compound & symmetry & system & theory & remark & result \\
\hline
hydroxyl-covered monoclinic ZrO$_2$($\bar{1}$11) with a bridging OH density of 4.5 × 10¹⁴ cm⁻² & - & surface Zr atom (bonded to 6 O, and to N of the adsorbate; 1.1 Å below the adsorbate-free surface's top heavy atom) beside intact adsorbed Hf(NMe2)4, adsorbed at an areal density of 0.75/nm² & HSE06 ΔSCF on r²SCAN+rVV10 geometries & its lab check passed, but had no case like this; its calibration, in a metal, may not carry over; a bond of the surface opens; less sure for a transition metal in a compound & BE(Zr 3d5/2) relative to E$_{vac}$ of the surface prior to adsorption (single-line experimental calibration) 186.40 eV \\
tetragonal moly disilicide & I4/mmm, #139 & free-standing (110) slab, 2.94 nm thick,, 13 atomic layers thick, top surface covered by an ordered hydrogen overlayer at 5.6 atoms nm⁻², T = 300 K, current ∥ [1$\bar{1}$0] & r2SCAN meta-GGA & not checked against measurements & ballistic Landauer conductance per unit width at μ − E$_F$ = -0.2 eV 8.29 G₀/nm; ballistic Landauer conductance per unit width at μ − E$_F$ = -0.1 eV 7.60 G₀/nm; ballistic Landauer conductance per unit width at μ − E$_F$ = +0.1 eV 8.98 G₀/nm; ballistic Landauer conductance per unit width at μ − E$_F$ = +0.2 eV 8.68 G₀/nm \\
CHOH on the (111) surface of rhodium precovered with 3.0 PF$_3$ species per nm² & - & supercell area of 1.01 nm² & optB88-vdW//rev-vdW-DF2 & the same calculation in rev-vdW-DF2 missed its lab check on clean surfaces; an adsorbed state may be short-lived & energy of formation from CH$_4$(g), H$_2$O(g) and H$_2$(g) 1.12 eV; ΔE$_{ads}$ relative to the clean surface (positive = weaker adsorption) -0.09 eV \\
(10$\bar{1}$0)-oriented AlN surface, otherwise free of adsorbates & - & reaction NH3(g) + Cl* → NH2* + HCl(g) (exchange with a surface group; the molecule's H atom bonds to the surface group's Cl atom, and the rest of the molecule stays on the surface) at a surface Al atom, one N neighbour carrying H, 1.23 nm² slab cell & r²SCAN+rVV10 & - & zero-point correction to the barrier height measured from the adsorbed reactants -0.17 eV; ZPE contribution to the barrier height measured from the separated reactants -0.04 eV; zero-point energy correction to the adsorption energy before reaction 0.13 eV; zero-point vibrational energy (ZPVE) correction to the energy of reaction, from separated reactants to separated products -0.11 eV \\
aqueous cleavage of the Si-Cl bond of Si(OSiH3)3-Cl (a cluster model of SiO2 with leftover Cl) by F⁻ & - & 3 extra explicit H2O, [etchant] = 1 M, associative pathway & ωB97M-V/SMD//B3LYP-D4 & this method missed its lab check & overall free-energy barrier ΔG‡ (25 °C, largest climb from the reactants or any earlier minimum) 35.9 kJ mol⁻¹; log10 of the reaction rate per bond in 1/s from the Eyring equation at 25 °C with 1 M etchant 6.5; common logarithm of the per-bond second-order rate constant k$_2$ in L mol⁻¹ s⁻¹ (Eyring theory, 25 °C, infinite dilution) 6.5 \\
W2C & P-31m & Nb migration by the vacancy mechanism, on W's site, paired with a vacancy of W & optB86b-vdW on r²SCAN geometries & not checked against measurements; activation energies built on it missed their lab check & migration energy for three-dimensional diffusion 3.03 eV; maximum saddle-point energy of the dopant-moving jumps, with the lowest dopant–vacancy pair as zero 2.96 eV \\
CH$_3$ adsorbed on (110)-oriented, Al/Rh-terminated RhAl after predeposition of 15.8 Al atoms per nm² & - & supercell area of 1.01 nm² & rev-vdW-DF2 & this method missed its lab check on clean surfaces; the surface itself rearranges & adsorption energy (negative values indicate binding) -2.38 eV; ΔE$_{ads}$ relative to the clean surface (positive = weaker adsorption) -0.45 eV \\
pre-reactive complex for the protonolysis reaction ZrCl$_2$F$_2$ + HF → ZrClF$_3$ + HCl in the gas phase & - & S = 0 & PBE0-D3(BJ)//ωB97X-D3(BJ) & not checked against measurements & H − H(separated reactants) at 298 K -29.3 kJ mol⁻¹ \\
amorphous Nb2O5 & - & reaction Nb-O + CH3OH → Nb-OCH3 + H-O of one molecule with one Nb-O bond, at one 2.15 Å bond picked as typical, with the attacked Nb bonded to 6 O, and the leaving O to 3 Nb at angles of 118° and 131° to the bond & PBE0-D3(BJ) on r²SCAN+rVV10 geometries & barely checked against measurements; a learned potential made the glass; other bonds change too; probably about 0.2 eV too low, to judge by coupled cluster on molecules; the search is unsure in glasses with a metal; the attacked bond doesn't fully break & transition-state energy relative to the gas-phase molecule and pristine glass 1.81 eV \\
clean Si$_{0.5}$Ge$_{0.5}$(100) p(2×2) with asymmetric dimers & - & etch step (*Ge)(*GeCl)(*Si)SiCl → (*Ge)(*Si)SiCl2 + *Ge (Cl moving from its neighbour; once the site has reacted with 1 Cl2), cell area 1.22 nm² & HSE06-D3(BJ)//r²SCAN+rVV10 & not checked against measurements; one random arrangement of the alloy & reaction energy 1.18 eV \\
HfZrO4 & Pc & Al on Zr's site next to W on Hf's site, an ordered alloy, in its lowest form at each charge & r2SCAN meta-GGA & not checked against measurements & charge-state +1 relaxation volume, Fermi level pinned to the valence band edge -7.5 Å^3; Ω$_{rel}$ for q = +1 with E$_F$ at the conduction-band minimum -5.4 Å^3; rate of change of the formation energy with equibiaxial tensile strain in (001), charge +1, Fermi level at the top of the valence band 119 meV/%; ∂E$_{form}$/∂ε for [100] uniaxial loading with free lateral relaxation, tensile strain positive, charge +1, Fermi energy at the VBM -47 meV/% \\
am-Ga$_2$O$_3$ & - & O atom (neighbours Ga at 1.83 Å (which has 5 O), Ga at 1.92 Å (5 O), Ga at 1.96 Å (5 O); 2.17 Å from the defect) at an O vacancy holding one H (charge +1; as H on metal; the missing O was bonded to 3 Ga; nearest metals Ga at 1.6 Å, Ga at 2.8 Å, Ga at 3.0 Å, Ga at 3.1 Å and Ga at 3.3 Å) & r²SCAN ΔSCF & not checked against measurements; a learned potential made the glass; without the cell's charged background, about 0.2 eV higher per unit of positive charge & O 1s core-level binding energy shift relative to the O average in the defect-free film 0.53 eV \\
InAlP2 & P-4m2 & interstitial W & HSE06 hybrid DFT & a lower state may be missing; this method missed its lab check & q$_{min}$ (lowest stable charge state) 0.00 e \\
cubic gallium monoarsenide & - & Si dopant on an As site neighboring a Si dopant on an As site, charge -1, spin 1/2, about C2v symmetry, nucleus: As with 4 Ga at 2.44 to 2.48 Å, 4.01 Å from the atom with the most spin, mean of 4 alike & r²SCAN on HSE06 geometries & probably depends on the cell's size & ⁷⁵As NQCC -12.6 MHz; Voronoi atomic spin population ρ 0.015 electrons \\
cristobalite-like germanium(IV) selenide & I$\bar{4}$2d, #122 & Au in an interstitial position & DD-RSH-CAM & a lower state may be missing; this method missed its lab check on levels & photoluminescence linewidth at room temperature for recombination of a valence-band hole with the defect in charge state 0 0.50 eV \\
amorphous indium gallium oxide with an atomic In:Ga ratio of 1:2 & - & O atom (bonded to 1 In and 2 Ga at 1.87 to 2.18 Å), defect-free quenched configuration #7 & HSE06 on r²SCAN geometries & such values missed their lab check; a learned potential made the glass & C_Q (e²qQ/h) of ¹⁷O 6.19 MHz \\